Simulation summary

At the DFT (PBE) level, Cl_S (site 1 of 3) in a sheet of NbMoS₃Se (with 5.56% chlorine) (remark: doubtful) shows a work function of 5.8 eV.
At the optB88-vdW level, rhombohedral SnGe (R3̄m) shows a density of states within about 0.4 eV of the Fermi level of 0.063 states/eV per atom.
According to DFT (PBEsol), a film with its surfaces parallel to the (001) planes of strontium disilicide (SrSi₂) (roughly 8 angstroms thick) has a lattice constant a of 9.167 Å, a lattice constant b of 9.167 Å, a mean distance to the nearest neighbour of 2.629 Å and a height between the outermost atoms of 6.977 Å.
According to B3LYP, the (10-10) surface of NaBaP (P-62m) (20.4 Å film) has a theoretical band gap of 1.4 eV.